Density, by material and method

KTeF5 (Pbcm): lab: 3.54 g/cm³ (single crystal, X-ray density, single-crystal X-ray diffraction); 3.55 g/cm³ (pycnometry in perfluorotetralin) | calculated: DFT (r2SCAN) 3.58 g/cm³; r2SCAN+rVV10 3.78 g/cm³
CaCu5-type YNi5: lab: 7.76 g/cm³ (CaCu5 type, X-ray density from lattice constants) | calculated: DFT (r2SCAN) 7.99 g/cm³; DFT-PBEsol 8.127 g/cm³; r2SCAN+rVV10 8.08 g/cm³; DFT-PBE 7.75 g/cm³
Mn2GeO4 (Pbam): lab: 5.69 g/cm³ (high-pressure form, orthorhombic, X-ray density, X-ray diffraction); 5.676 g/cm³ (δ, Sr2PbO4 type, X-ray density, quenched from high pressure, X-ray diffraction); 5.68 g/cm³ (δ, Sr2PbO4 type, X-ray density) | calculated: r2SCAN+U 5.66 g/cm³; r2SCAN+U+rVV10 5.71 g/cm³
Cs12NbIn6As9 (P-1): lab: 4.952 g/cm³ (triclinic, calculated from X-ray cell) | calculated: r2SCAN+rVV10 4.98 g/cm³
Tutton salt (NH4)2Ni(SO4)2·6H2O: lab: 1.923 g/cm³ (298 K); 1920 kg/m³, or 1.92 g/cm³ (293 K); 1.93 g/cm³ | calculated: r2SCAN+U+rVV10 2.01 g/cm³
Cd2ZrF8·6H2O (C2/c): lab: 3.3 g/cm³ | calculated: r2SCAN+rVV10 3.52 g/cm³
Pd4Se (P-421c): lab: 10.74 g/cm³ (pycnometry) | calculated: DFT (r2SCAN) 10.59 g/cm³; hybrid DFT (HSE06) 10.69 g/cm³; DFT-PBEsol 10.89 g/cm³; DFT-PBE 10.37 g/cm³; r2SCAN+rVV10 10.76 g/cm³
FeB-type LaSi (Pnma): lab: 5.43 g/cm³ (X-ray); 5.386 g/cm³ (orthorhombic, X-ray density) | calculated: DFT-PBEsol 5.599 g/cm³; DFT-PBE 5.406 g/cm³; DFT (LDA) 5.718 g/cm³; DFT (r2SCAN) 5.35 g/cm³; r2SCAN+rVV10 5.41 g/cm³
zircon GdVO4: lab: 5.47 g/cm³ (single crystal); 5.48 g/cm³ (zircon, single crystal) | calculated: hybrid DFT (HSE06) 5.48 g/cm³; DFT-PBEsol 5.562 g/cm³; r2SCAN+U 5.48 g/cm³; DFT (r2SCAN) 5.48 g/cm³; DFT-PBE 5.349 g/cm³
vulcanite (CuTe): lab: 7.1 g/cm³; 7.09 g/cm³ (orthorhombic, 298 K) | calculated: DFT-PBEsol 7.21 g/cm³; vdW-DF-cx 7.24 g/cm³; PBE+D3(BJ) 7.453 g/cm³; DFT (LDA) 7.5 g/cm³
stannite-type Cu2CoGeSe4: lab: 5.55 g/cm³ (tetragonal, experimental density); 5.57 g/cm³ (tetragonal, X-ray density) | calculated: DFT (r2SCAN) 5.59 g/cm³; DFT-PBEsol 5.806 g/cm³
pyrite FeS2: lab: 5 g/cm³ (pyrite, specific gravity) | calculated: DFT-PBEsol 5.268 g/cm³; DFT-PBE 5.05 g/cm³; r2SCAN+rVV10 5.1 g/cm³; DFT (LDA) 5.394 g/cm³; DFT (r2SCAN) 5.05 g/cm³
trechmannite (AgAsS2): lab: 4.77 g/cm³ (trechmannite, synthetic, X-ray density); 4.7 g/cm³ (trechmannite) | calculated: DFT-PBEsol 5.004 g/cm³; r2SCANh 4.63 g/cm³; r2SCAN+rVV10 4.82 g/cm³; DFT (r2SCAN) 4.64 g/cm³
Np2C3 (I-43d): lab: 12.785 g/cm³ (X-ray) | calculated: DFT (r2SCAN) 12.14 g/cm³
Cu2CdGeSe4 (Pmn21): lab: 5.638 g/cm³ (β, orthorhombic); 5.686 g/cm³ (wurtz-stannite, 300 K, X-ray) | calculated: r2SCAN+rVV10 5.73 g/cm³; DFT (r2SCAN) 5.64 g/cm³; hybrid DFT (HSE06) 5.564 g/cm³
CoCl2·2H2O (C2/m): lab: 2.477 g/cm³ (298 K); 2.48 g/cm³ | calculated: r2SCAN+U+rVV10 2.59 g/cm³; r2SCAN+rVV10 2.63 g/cm³; DFT (r2SCAN) 2.51 g/cm³; DFT-PBEsol 2.437 g/cm³